Calculated properties

Crystal & Symmetry & Functional & Remark & Formation energy referenced to the P-1 phases of CaZrGeO$_{5}$ and CaZrPbO$_{5}$ [meV atom⁻¹] \\
\hline
Ca$_{2}$Zr$_{2}$PbGeO$_{10}$ & #1 & HSE06 & doubtful: it includes the strain energy of another functional's geometry & 21.47 \\